At the HSE level, the (112̄0) surface of Y₂PTe in R3̄m, rhombohedral (d_slab = 6.1 Å) (remark: doubtful: it includes the strain energy of another functional's geometry) shows a surface formation energy of 1.18 J/m2.
According to TASK, MgCdHf₂Ti₂O₁₀ in Cm, monoclinic has a median optical excitation energy of 8.741 eV.
At the LDA level, MgZnNa₄Si₂Se₈ in Amm2, orthorhombic (remark: doubtful) shows a direction-averaged hole mass mh (harmonic mean) of 1.000 m0.
According to GGA-PBEsol, Mo8Cr in I4/mmm has a heat of formation of 0.03 eV per atom.
At the HSE level, the (101̄0) surface of NaTl₂CrCl₆ in P3̄m1, trigonal (d_slab = 6.0 Å) shows a maximum spin magnetic moment on a single atom of 2.877 μB.
According to r²SCAN, a (001) film of RhSb (about 10 Å thick, with Ge for the outermost Sb) has an electron work function of 4.40 eV.
At the vdW-DF-cx level, a (100)-cut slab of Ir₈Rh (roughly 8 Å in thickness, a {110} face of the cubic parent, outermost iridium substituted with cobalt) shows an electron work function of 4.62 eV.
At the r²SCAN level, a neutral Se vacancy defect (next to 3 Mn) in LiZrMn₂Se₆ in P3̄m1, trigonal (supercell size: 30 atoms) shows an electronic density of states near the Fermi level (within about 0.4 eV) of 0.282 states/eV per atom, a spin polarization around the Fermi energy of 91.02 %, a net spin magnetisation per cell of 23 μB and a maximum spin magnetic moment on a single atom of 4.043 μB.
According to DD-r2SCANH, InGa2As3 in Pmm2 has a calculated maximum bandgap in the neighbourhood of the Fermi energy of 0.839 eV and a calculated energy gap between occupied and unoccupied states of 0.839 eV.
At the HSE level, the (100) surface of TiRhPtZn in I4̄m2, tetragonal (d_slab = 10.0 Å) shows an electronic density of states near the Fermi level (within about 0.2 eV) of 0.557 states/eV per atom.
At the PBEsol+D3 level, a 2D slab of BiSbTe₃ in R3m, rhombohedral (2L) shows a conduction band minimum below the vacuum level of 4.53 eV.
At the CAM-B3LYP level, ErOF in R-3m shows a calculated Eg of 9.36 eV.